Formula  Symmetry  Case  Functional  Strain-induced change in total energy [meV/atom]  Mean biaxial stress (tension positive) [GPa]
cubic BAs  F-43m  -0.8% biaxial strain in the (001) plane  PBEsol  1.955  -2.576